Simulation summary

O vacancy with added 2 H near the interface of SiO2 on the polar faces of 4H-SiC, 3.1 Å into a-SiO2 from interface 1 (a-SiO2 on Si-face (0001) 4H-SiC) by HSE06 (remark: one site in one model; one charge is only metastable; the passivant doesn't stay bonded at the defect; this method missed its lab check) -> ε(+4/+2) − E_VBM, 4H-SiC -1.22 eV, ε(+3/+2) − E_VBM, 4H-SiC -2.65 eV